Compound & Theory & Remark & Result \\
\hline
NdHg(110) on an In$_{4}$Sn$_{3}$O$_{12}$(100) substrate & r2SCAN+rVV10 & this method failed a lab check: work of separation & work of separation 2.85 J/m² \\
Pb$_{2}$OClF(010) on a Ge(110) substrate, fit 3 & r2SCAN+rVV10 & - & work of separation 0.562 J/m²; shortest distance across 2.38 Å; interface dipole 0.122 eV \\
IrO$_{2}$(100) on a MgPd(110) substrate & r2SCAN+rVV10 & - & work of separation 3.38 J/m²; shortest distance across 2.07 Å; contact potential 1.89 eV \\
Al(110) on an Ag$_{3}$PSe$_{4}$(010) substrate & r2SCAN+rVV10 & this method failed a lab check: work of separation & work of separation 0.985 J/m² \\